At the r2SCAN meta-GGA level, MgCdPb₄S₂Se₄ (Cm) shows a mean distance from Mg to its 4 nearest neighbours of 2.560 Å and a mean distance from Cd to its 4 nearest neighbours of 2.651 Å.
According to r2SCAN meta-GGA, Be3Mg2CdSe6 (C2) has a mean distance from Mg to its 4 nearest neighbours of 2.542 Å and a mean distance from Cd to its 4 nearest neighbours of 2.614 Å.
At the HSE06 hybrid DFT level, Cd2MgZn3S2Se4 (P1) shows a mean distance from Mg to its 4 nearest neighbours of 2.529 Å.
According to r2SCAN meta-GGA, MgZnCd₂Te₄ (Pm) has a mean distance from Mg to its 4 nearest neighbours of 2.778 Å and a mean distance from Zn to its 4 nearest neighbours of 2.682 Å.